Computed values

- La₃Zn₂ [I4/mmm, no. 139], (101) surface, 11.0 Å film: r²SCAN work function Φ 3.16 eV